DFT results

We ran PBEsol ΔSCF on r²SCAN+rVV10 geometries on a surface O atom (bonded to 2 Zr, and to Si of the adsorbate; 0.1 Å above the adsorbate-free surface's top heavy atom) beside intact adsorbed Si2Cl6 on bare monoclinic ZrO2(-111) (coverage 0.75 per nm²) (remark: its lab check passed, but had no case like this; at best metastable, as a reacted form is lower) and found that its BE(O 1s) relative to E_vac of the surface prior to adsorption (single-line experimental calibration) is 535.72 eV and its O 1s binding energy shift relative to the substrate peak is 0.38 eV. When a surface O atom (bonded to H and 2 Zn; 0.2 Å above the adsorbate-free surface's top heavy atom; one of 2 alike) beside intact adsorbed pyridine on hydroxylated w-ZnO(0001) with a bridging OH coverage of 5.6 nm⁻² (coverage 0.92 per nm²) is calculated with PBEsol ΔSCF on r²SCAN+rVV10 geometries (remark: the slab has an unscreened polarization field; the slab's own field lowers the top's lines by roughly 0.2 eV against the substrate's; a bond of the surface opens), the BE(O 1s) relative to E_vac of the surface prior to adsorption (single-line experimental calibration) is 534.28 eV and the O 1s binding energy shift relative to the substrate peak is 0.76 eV. When an O atom (in C7H6O; bonded to C, and to Si of the surface) of reacted benzaldehyde (turned into C8H9O (with CH3 from the slab, on Si)) on amorphous SiO2 with 2.1 OSiMe3 and 2.1 OH per nm² (coverage 0.69 per nm²) is calculated with PBEsol ΔSCF on r²SCAN+rVV10 geometries (remark: its lab check passed, but had no case like this; one small patch, and a learned potential made the glass; the surface is metastable, as it has a lower form; other products may be lower), the BE(O 1s) relative to E_vac of the surface prior to adsorption (single-line experimental calibration) is 536.84 eV and the O 1s binding energy shift relative to the substrate peak is -0.70 eV. We ran r²SCAN ΔSCF on r²SCAN+rVV10 geometries on a surface O atom (bonded to 3 Hf, and to O of the adsorbate; 1.7 Å below the adsorbate-free surface's top heavy atom) beside adsorbed atomic O on HfO2(-111) (monoclinic, hydroxylated, 2.3 terminal OH + 2.3 bridging OH + 2.3 H2O per nm²) (coverage 0.76 per nm²) (remark: its lab check passed, but had no case like this; less sure, as electrons probably drifted into a level that the hole pulls down) and found that its BE(O 1s) relative to E_vac of the surface prior to adsorption (single-line experimental calibration) is 537.25 eV, its O 1s binding energy shift relative to the substrate peak is 2.51 eV and its final-state (screening) contribution to the O 1s binding energy shift from the substrate line is 0.33 eV. When a surface O atom (bonded to H and 2 Ti; level with the adsorbate-free surface's top heavy atom) beside the adsorbed product of the step H2O → OH* + H* (H2O dissociates at a bond to H) on bare rutile TiO2(110) (coverage 0.87 per nm²) is calculated with PBEsol ΔSCF on r²SCAN+rVV10 geometries (remark: the product may have lower forms), the BE(O 1s) relative to E_vac of the surface prior to adsorption (single-line experimental calibration) is 537.27 eV and the O 1s binding energy shift relative to the substrate peak is 1.16 eV. When an added O atom (bonded to 4 Ti at 1.90 to 2.01 Å; 2.6 Å into the electrode from the electrode's outer plane that the polarization points towards) at interstitial O (2.6 Å into the electrode from the electrode's outer plane that the polarization points towards) in a stack of orthorhombic Hf0.5Zr0.5O2 between TiN(111) electrodes is calculated with r²SCAN ΔSCF (remark: atoms' shifts narrowly missed their lab check; one small model of the interface; a lower structure may be missing; the stack's own moments are left out), the O 1s BE (vs. E_F, calibrated to one measured line) is 530.32 eV. When a surface O atom (bonded to 2 Zn, and to Zr of the adsorbate; 0.3 Å below the adsorbate-free surface's top heavy atom) beside the adsorbed product of the step O-H* + O-ZrCl3* → (O)2ZrCl2* + HCl (earlier: ZrCl4 binds at O-H and loses Cl as HCl) on amorphous InGaZnO4 with 6.9 OH groups/nm² (coverage 0.86 per nm²) is calculated with r²SCAN ΔSCF on r²SCAN+rVV10 geometries (remark: its lab check passed, but had no case like this; one small patch, and a learned potential made the glass; the surface is metastable, as it has a lower form; the product may have lower forms), the BE(O 1s) relative to E_vac of the surface prior to adsorption (single-line experimental calibration) is 534.70 eV, the O 1s binding energy shift relative to the substrate peak is 0.15 eV, the initial-state component of the O 1s binding energy shift with respect to the substrate line is -0.12 eV and the final-state (screening) contribution to the O 1s binding energy shift from the substrate line is 0.27 eV. When a surface O atom (bonded to 4 La; 0.9 Å below the adsorbate-free surface's top heavy atom) beside reacted SiCl4 (split into Cl3Si (on La and O) and Cl (on La)) on bare hexagonal La2O3(0001) (coverage 0.83 per nm²) is calculated with HSE06 ΔSCF on r²SCAN+rVV10 geometries (remark: its lab check passed, but had no case like this; other products may be lower; a little less sure, as it converged slowly), the BE(O 1s) relative to E_vac of the surface prior to adsorption (single-line experimental calibration) is 532.88 eV. We ran PBEsol ΔSCF on r²SCAN+rVV10 geometries on an O atom (bonded to C, and to Ru of the surface; accepting an H bond from O) of intact adsorbed 2,2,6,6-tetramethyl-3,5-heptanedione (enol) on (0001) face of ruthenium with 25% of its hcp hollows filled by oxygen in a 2×2 superstructure (coverage 0.57 per nm²) (remark: its lab check passed, but had no case like this) and found that its O 1s binding energy (referenced to the Fermi level, calibrated to one measured line) is 531.30 eV. When an O atom (bonded to C; one of 2 alike) of intact adsorbed RuCpEt(CO)2 on bare Cu(111) (coverage 1.14 per nm²) is calculated with r²SCAN ΔSCF on r²SCAN+rVV10 geometries (remark: its lab check passed, but had no case like this), the O 1s binding energy (referenced to the Fermi level, calibrated to one measured line) is 531.71 eV. When a surface O atom (bonded to 2 Al, and to W of the adsorbate; accepting an H bond from O; level with the adsorbate-free surface's top heavy atom) beside the adsorbed product of the step O-WCl4* + H2O → O-WCl3(OH)* + HCl (earlier: WCl5 binds at O-H and loses Cl as HCl) on hydroxylated α-Al2O3(0001), with 15.3 bridging OH per nm² (coverage 0.73 per nm²) is calculated with r²SCAN ΔSCF on r²SCAN+rVV10 geometries (remark: its lab check passed, but had no case like this; the product may have lower forms), the BE(O 1s) relative to E_vac of the surface prior to adsorption (single-line experimental calibration) is 534.52 eV, the O 1s binding energy shift relative to the substrate peak is 0.28 eV, the initial-state component of the O 1s binding energy shift with respect to the substrate line is 0.80 eV and the final-state (screening) contribution to the O 1s binding energy shift from the substrate line is -0.52 eV. We ran PBEsol ΔSCF on r²SCAN+rVV10 geometries on a surface O atom (bonded to 3 Mo, and to Zr of the adsorbate; 0.2 Å above the adsorbate-free surface's top heavy atom; one of 2 alike) beside reacted Zr(NEtMe)4 (split into C9H24N3Zr (on Mo and O) and C3H8N (on Mo)) on Mo(110) slab with a p(2×1) array of O adatoms in threefold-coordinated hollows (½ monolayer) (coverage 0.55 per nm²) (remark: its lab check passed, but had no case like this; other products may be lower) and found that its O 1s binding energy (referenced to the Fermi level, calibrated to one measured line) is 530.76 eV. When an O atom (bonded to 3 Zr at 2.02 to 2.52 Å; 4.4 Å into the amorphous ZrO2 from the electrode's outer plane) in a stack of amorphous ZrO2 layer contacted on both sides by Pt(111) is calculated with r²SCAN ΔSCF (remark: atoms' shifts narrowly missed their lab check; one small model of the interface; the oxide's binding energies are probably too high), the O 1s BE (vs. E_F, calibrated to one measured line) is 528.82 eV. When an O atom (in OH; bonded to H, and to 2 Al of the surface) of the adsorbed product of the step H2O → OH* + H* (H2O dissociates at a bond to H) on bare (111)-oriented aluminum surface (coverage 0.91 per nm²) is calculated with PBEsol ΔSCF on r²SCAN+rVV10 geometries (remark: its lab check passed, but had no case like this; the product may have lower forms), the O 1s binding energy (referenced to the Fermi level, calibrated to one measured line) is 532.06 eV. When an O atom (bonded to H and C) of intact adsorbed acetylacetone (enol) on bare Si0.5Ge0.5(100), with buckled dimers (p(2×2)) (coverage 0.82 per nm²) is calculated with PBEsol ΔSCF on r²SCAN+rVV10 geometries (remark: one random arrangement of the alloy), the BE(O 1s) relative to E_vac of the surface prior to adsorption (single-line experimental calibration) is 537.01 eV. We ran HSE06 ΔSCF on r²SCAN+rVV10 geometries on an O atom (bonded to O, and to As of the surface) of intact adsorbed O2 on GaAs(110) (clean surface) (coverage 0.74 per nm²) (remark: its lab check passed, but had no case like this; a bond of the surface opens; less sure, as electrons probably drifted into a level that the hole pulls down) and found that its BE(O 1s) relative to E_vac of the surface prior to adsorption (single-line experimental calibration) is 536.80 eV. We ran PBEsol ΔSCF on r²SCAN+rVV10 geometries on an O atom (in C2H8NOSn; bonded to H and Sn) of the adsorbed product of the step (O)2Sn(NMe2)2* + H2O → (O)2Sn(NMe2)(OH)* + HNMe2 (earlier: Sn(NMe2)4 binds at O-H and loses NMe2 as HNMe2, then the grafted group loses NMe2 as HNMe2 to another O-H) on SnO2(110) (rutile), hydroxylated, with 4.7 terminal OH/nm² and 4.7 bridging OH/nm² (coverage 0.78 per nm²) (remark: its lab check passed, but had no case like this; one NMe2 had taken a further hydrogen beforehand, which the equation doesn't show; the product may have lower forms) and found that its BE(O 1s) relative to E_vac of the surface prior to adsorption (single-line experimental calibration) is 536.96 eV and its O 1s binding energy shift relative to the substrate peak is 1.01 eV. We ran r²SCAN ΔSCF on r²SCAN+rVV10 geometries on an O atom (bonded to 2 Si of the surface) of reacted SOCl2 (split into Cl2S (with no bond to the surface) and O (on Si)) on (2×1)-reconstructed Si(100) surface with each dimer atom capped by one Cl (coverage 0.85 per nm²) (remark: its lab check passed, but had no case like this; other products may be lower) and found that its BE(O 1s) relative to E_vac of the surface prior to adsorption (single-line experimental calibration) is 537.02 eV. When an O atom (bonded to 2 Si at 1.64 to 1.66 Å with an angle of 123°; 2.8 Å from the defect's centre; 3.2 Å into the amorphous SiO2 from the electrode's outer plane) at N on O's site (1.5 Å outside the electrode's outer plane) in a stack of amorphous SiO2 between Mo(110) electrodes with 1.8 more O per nm² is calculated with PBEsol ΔSCF on r²SCAN geometries (remark: atoms' shifts narrowly missed their lab check; one small model of the interface; the stack has a lower, rebuilt form; the oxide's binding energies are probably too high), the O 1s BE (vs. E_F, calibrated to one measured line) is 531.90 eV. When an O atom (bonded to 4 Hf at 2.15 to 2.33 Å; 2.4 Å from the defect's centre; 4.1 Å into the monoclinic HfO2(010) from the electrode's outer plane) at H on O's site (1.8 Å into the monoclinic HfO2(010) from the electrode's outer plane) in a stack of Mo(110)/m-HfO2(010)/Mo(110) stack with 5.6 extra O atoms per nm² is calculated with LAK ΔSCF on r²SCAN geometries (remark: atoms' shifts narrowly missed their lab check; one small model of the interface; the oxide's binding energies are probably too high), the O 1s BE (vs. E_F, calibrated to one measured line) is 531.30 eV. We ran PBEsol ΔSCF on r²SCAN+rVV10 geometries on a surface O atom (bonded to 2 Ga, and to Ga of the adsorbate; 0.4 Å above the adsorbate-free surface's top heavy atom) beside reacted GaEt3 (split into C4H10Ga (on O) and C2H5 (on Ga)) on bare (010)-oriented β-Ga2O3 surface (coverage 0.73 per nm²) (remark: its lab check passed, but had no case like this; the surface is metastable, as it has a lower form; other products may be lower) and found that its BE(O 1s) relative to E_vac of the surface prior to adsorption (single-line experimental calibration) is 537.26 eV and its O 1s binding energy shift relative to the substrate peak is 0.83 eV. We ran HSE06 ΔSCF on r²SCAN+rVV10 geometries on an O atom (in a molecule with no bond to the surface; bonded to C and Hf) of intact adsorbed Hf(MeCp)2Me(OMe) on β-Si3N4 (0001) with surface densities of 6.0 nm⁻² for NH2 and 6.0 nm⁻² for NH (coverage 0.67 per nm²) (remark: its lab check passed, but had no case like this) and found that its BE(O 1s) relative to E_vac of the surface prior to adsorption (single-line experimental calibration) is 535.26 eV. When an O atom (bonded to 3 Al at 1.74 to 1.93 Å; 2.8 Å from the defect's centre; 3.1 Å into the amorphous Al2O3 from the electrode's outer plane) at H on O's site (1.0 Å outside the electrode's outer plane) in a stack of Mo(110)/a-Al2O3/Mo(110) MIM structure with 6.2 added oxygen atoms per nm² is calculated with PBEsol ΔSCF on r²SCAN geometries (remark: atoms' shifts narrowly missed their lab check; one small model of the interface; the stack has a lower, rebuilt form; the oxide's binding energies are probably too high), the O 1s BE (vs. E_F, calibrated to one measured line) is 531.43 eV. We ran r²SCAN ΔSCF on an O atom (bonded to 2 Hf at 2.00 to 2.09 Å and 1 Ti at 2.02 Å; 2.7 Å from the defect's centre; 2.0 Å into the monoclinic HfO2(010) from the electrode's outer plane) at an O vacancy (2.2 Å into the monoclinic HfO2(010) from the electrode's outer plane) in a stack of monoclinic HfO2(010) between TiN(001) electrodes (remark: atoms' shifts narrowly missed their lab check; one small model of the interface; the stack has a lower, rebuilt form; the oxide's binding energies are probably too high) and found that its O 1s BE (vs. E_F, calibrated to one measured line) is 530.68 eV. When an O atom (bonded to C and Al, and to Ta of the surface) of intact adsorbed AlMe2(OiPr) on distorted form of the adsorbate-free c-TaN(100) surface (coverage 0.65 per nm²) is calculated with RPBE ΔSCF on r²SCAN+rVV10 geometries (remark: its lab check passed, but had no case like this; the thin slab distorts; the surface is metastable, as it has a lower form; the slab is probably too thin, so it may be 0.4 eV off), the O 1s binding energy (referenced to the Fermi level, calibrated to one measured line) is 532.67 eV.